Crystal & Space group & Theory & Average W-site bond length (5 nearest neighbors) [Å] \\
\hline
W$_{2}$Nb$_{2}$C$_{3}$ & C2/m, #12 & r2SCAN & 2.169 \\